Simulation summary

Mg at the (10-11)[1-210] symmetric tilt grain boundary of hcp Ru (solute concentration at the boundary of 1 atom/0.66 nm²) was studied in RPBE (remark: the same calculation in r2SCAN missed its lab check), where its segregation energy from a substitutional site in bulk Ru (negative if bound) (most stable site) equals -0.30 eV.
Within DFT-PBEsol, Ta at the coincidence interface of Ru(0001) with Ti-terminated TiN(111) (one solute atom per 1.01 nm², matched at 16:13 surface cells, rotated by 13.9°, TiN strained by 0.3% and 0.3%) (remark: not checked against measurements; an idealized interface, with no sites tried inside the TiN) is found to have a segregation energy from a substitutional site in bulk Ru (negative if bound) (most stable site) of -0.19 eV.
Co at the coincidence-site interface formed by Ru(0001) and low (α) quartz SiO2(0001) with O termination (most stable interstitial site, one solute atom per 0.82 nm², matched at 13:4 surface cells, rotated by 13.9°, SiO2 strained by -0.9% and -0.9%) was studied in DFT (r2SCAN) (remark: not checked against measurements; an idealized interface, with no sites tried inside the SiO2), where its segregation energy from a substitutional site in bulk Ru (negative if bound) equals -0.65 eV.
Within DFT-PBEsol, P at the Ru(0001)/β-Si3N4(0001) coincidence interface (solute coverage 1 atom per 1.58 nm², 25:3 coincidence cell, 30° rotation, Si3N4 strained 2.6% and 2.6%) (remark: not checked against measurements; an idealized interface, with no sites tried inside the Si3N4) is found to have a segregation energy from a substitutional site in bulk Ru (negative if bound) (most stable site) of -1.91 eV.
Zn at the coincidence-site interface formed by Ru(0001) and 3C-SiC(111) with Si termination (solute coverage 1 atom per 0.76 nm², 4:3 coincidence cell, 30° rotation, SiC strained 1.4% and 1.4%) was studied in DFT (r2SCAN) (remark: not checked against measurements; an idealized interface, with no sites tried inside the SiC), where its segregation energy from a substitutional site in bulk Ru (negative if bound) (most stable site) equals -0.73 eV.
Within RPBE, Mo dopant at the coincident-lattice interphase boundary between Ru(0001) and body-centred cubic Ta(110) (1 solute per 0.76 nm², 6:5 surface unit cell match, twist angle 19.5°, Ta strain 0.2% and -1.8%) (remark: not checked against measurements; an idealized interface, with no sites tried inside the Ta) is found to have a segregation energy from a substitutional site in bulk Ru (negative if bound) (most stable site) of -0.10 eV.